First-principles data

* In5NP3As (Cm), (010) facet, 6.1 Å film: DFT-r2SCAN surface formation energy 0.7 J m-2